formula & space group & functional & volume [Å³/atom] \\
\hline
Na2SiSe3 & Cmc2_1 & DFT (r2SCAN) & 27.7 \\
Mg5BeNiO8 & Immm & r2SCAN+rVV10 & 9.1 \\